Computed values

Formula & Symmetry & Method & Energy of formation [eV per atom] \\
\hline
LaSe$_2$ & C2/m & PET-OMAD-S (machine-learned potential) & -1.53 \\
In$_2$SSe$_2$ & Imm2 & HSE06 & -0.64 \\
Hf$_3$S$_5$Se & Cm & HSE06+D3(BJ) & -1.82 \\
MgCdZnTe3 & Cm & r2SCAN+D3(BJ) & -0.69 \\
SnAuY & P6$_3$mc & SCAN+rVV10 & -1.11 \\
PtBaSO$_6$ & P312 & PBEsol & -1.42 \\
ZnIrHfMg & F$\bar{4}$3m & SevenNet-0 (machine-learned potential) & -0.52 \\
NaLi3O2 & Pn-3m & PBEsol+D3(BJ) & -1.74 \\